HSE06@PBE predicts that a sheet of Bi2Sb2SeSTe4 has an electron affinity of 4.26 eV.

DFT (PBEsol) predicts that FeCo2Ni (P4/mmm) has a lattice constant a of 2.444 Å, a lattice constant c of 7.087 Å, a density of 9.117 g/cm³, a mean distance to the nearest neighbour of 2.444 Å and a shortest distance between two atoms of 2.444 Å.

PBE+D3(BJ) gives the (010) surface of orthorhombic ZnSiN2 (Pna21) (9.5 Å film) (remark: doubtful: it includes the strain energy of another functional's geometry) a surface energy of 2.36 J/m².

DFT (PBE) gives the (010) surface of M-YTaO4 (C2/c) (5.5 Å film) an electron affinity of 3.01 eV.

DFT (r2SCAN) gives Hf2Ga (I4/mcm) a density of states within about 0.2 eV of the Fermi level of 0.867 states/eV per atom.

PET-MAD-S 1.6 (machine-learned potential) predicts that a neutral V_Ge center (site 2 of 5) in Si2Ge5C (P3m1) (pure-element reservoirs, 32-atom supercell) has a formation energy of 2.06 eV.

DFT (PBEsol) predicts that a Co3Pd4(100) slab (C2/m) (film 5.2 angstroms in thickness) (remark: doubtful: it includes the strain energy of another functional's geometry) has a surface energy of 2.08 J/m².

MACE-MPA-0 (machine-learned potential) predicts that a neutral V_O center (site 1 of 6) in MgCdZn4O6 (P3m1) (pure-element reservoirs, 36-atom supercell) has a formation energy of 2.26 eV.